Simulation summary

r²SCAN run on TaPb2AlO6 (space group Pmm2, orthorhombic) (remark: doubtful: it includes the strain energy of another functional's geometry) finished: formation energy = -2.49 eV per atom
GGA-PBE run on Tl6AgAu (space group R-3m, rhombohedral) finished: formation energy = 0.09 eV per atom
AM05 run on Ga2ZnIr2 (space group I4/mmm, tetragonal) (remark: doubtful: it includes the strain energy of another functional's geometry) finished: formation energy = -0.05 eV per atom
GGA-PBE run on GeSb (space group P4/mmm) finished: formation energy = 0.23 eV per atom